Computed values

Task: estimate the RPBE result for Li2CuBi in Fm-3m.
Answer: formation enthalpy -0.2 eV atom⁻¹

Task: estimate the rev-vdW-DF2 result for Sb2B3As5 in Fmm2 (at 0.5 GPa).
Answer: N(E) within ~0.2 eV of E_F 0.423 states/eV per atom

Q: What does PET-OMat-S (machine-learned potential) give for Al₃PtRu₄Ti₂ in R3m?
A: The lowest Γ-point phonon frequency excluding acoustic modes (imaginary reported as negative) is 109.5 cm^-1.

Q: What does r2SCAN give for Zn3TlPAs2 in P-6m2 (+1% biaxial strain in the (0001) plane, other dimensions held)?
A: The mean NN distance is 2.521 Å, the shortest P–X distance (X in the first shell) is 2.305 Å and the d_max from P to its first coordination shell is 2.421 Å.

Q: What does RPBE give for SnCdPSb in R3m?
A: The formation enthalpy is 0.1 eV atom⁻¹.

Q: What does SevenNet-0 (machine-learned potential) give for WMoO6 in P21?
A: The V/N is 14 Å3/atom.

Q: What does PBE give for HgPbS₂ in R3m?
A: The electron band mass is 0.13 mₑ.

Task: estimate the PBE+U result for Cr₂CaSrF₁₀ in I4/mmm.
Answer: formation enthalpy -3.3 eV atom⁻¹